Calculated properties

PBEsol ΔSCF on r2SCAN+rVV10 geometries run on silanol-terminated SiO₂ (α-cristobalite, (101) face) with 4.9 single ≡Si–OH sites per nm², Mn atom (in C7H9Mn; bonded to 5 C, and to 2 O of the surface) of the adsorbed product of the step O-H* + Mn(EtCp)2 → O-Mn(EtCp)* + EtCpH, 0.61 nm⁻² coverage (remark: its lab check passed, but had no case like this; its calibration, in a metal, may not carry over; the product may have lower forms; less sure, as electrons probably drifted into a level that the hole pulls down; about the mean of a spin-split line; less sure for a transition metal in a compound) finished: core-level Mn 2p3/2 binding energy (from the vacuum level of the adsorbate-free surface, calibrated to one measured line) = 646.04 eV